CoSn2 (space group I4/mcm), -1.5% biaxial strain in the (001) plane by PET-OMat-S (machine-learned potential) -> lowest optical-branch frequency at the BZ center (negative for an imaginary mode) 98.48 cm^-1
δ-WC by PBEsol -> lowest optical-branch frequency at the BZ center (negative for an imaginary mode) 590.2 cm^-1
RePd₉ (space group P6̄m2, No. 187) by PET-OMat-S (machine-learned potential) -> lowest optical-branch frequency at the BZ center (negative for an imaginary mode) 21.98 cm^-1
Ti₃NbSi₈ (space group Cm, No. 8) by PET-MAD-S 1.6 (machine-learned potential) -> lowest optical-branch frequency at the BZ center (negative for an imaginary mode) 140.6 cm^-1
MnP-type PtSi, (001)-plane biaxial strain: -1% by PET-OMAD-S (machine-learned potential) -> lowest optical-branch frequency at the BZ center (negative for an imaginary mode) 12.93 cm^-1
LiBi (space group P4/mmm, No. 123), under 4 GPa by CHGNet 0.3.0 (machine-learned potential) (remark: doubtful: it relaxed to a cell whose proportions differ from the given one's by over 8%) -> lowest optical-branch frequency at the BZ center (negative for an imaginary mode) 214.5 cm^-1
ordered Cd₀.₇₅Hg₀.₂₅Se (space group P4̄3m, No. 215) by PET-MAD-S 1.6 (machine-learned potential) -> lowest optical-branch frequency at the BZ center (negative for an imaginary mode) 24.21 cm^-1
MoWO₅ (space group I4mm, No. 107) by PET-OMAD-S (machine-learned potential) -> lowest optical-branch frequency at the BZ center (negative for an imaginary mode) -97.34 cm^-1
ZnSnO3 (space group Cm) by MACE-MPA-0 (machine-learned potential) -> lowest optical-branch frequency at the BZ center (negative for an imaginary mode) 66.18 cm^-1
LiNbO₃ (space group Pm3̄m, No. 221) by PBEsol -> lowest optical-branch frequency at the BZ center (negative for an imaginary mode) -244.9 cm^-1
ZnHgSeTe (space group Pmm2, No. 25), (100)-plane biaxial strain: -0.5% by SevenNet-0 (machine-learned potential) -> lowest optical-branch frequency at the BZ center (negative for an imaginary mode) 34.29 cm^-1
ordered SnS₀.₇₅Te₀.₂₅ (space group R3̄m, No. 166) by PET-OMAD-S (machine-learned potential) -> lowest optical-branch frequency at the BZ center (negative for an imaginary mode) 27.74 cm^-1
CdHgSSe (space group P3m1), -3% biaxial strain in the (0001) plane by Stillinger-Weber (force field) -> lowest optical-branch frequency at the BZ center (negative for an imaginary mode) 64.84 cm^-1
ordered Sc₀.₅In₀.₅N (space group R3̄m, No. 166) by r2SCAN -> lowest optical-branch frequency at the BZ center (negative for an imaginary mode) 137.4 cm^-1, relative permittivity εr (electronic contribution, averaged over directions) 8.129, polarization-averaged long-wavelength refractive index 2.851, ne − no -0.072
Ca₂AsCl (space group P3m1, No. 156), (0001)-plane biaxial strain: +3% by PBEsol -> lowest optical-branch frequency at the BZ center (negative for an imaginary mode) 86.56 cm^-1, relative permittivity εr (electronic contribution, averaged over directions) 5.093
Cu₂AlBC₂ (space group P6̄m2, No. 187) by MACE-MPA-0 (machine-learned potential) -> lowest optical-branch frequency at the BZ center (negative for an imaginary mode) -375.3 cm^-1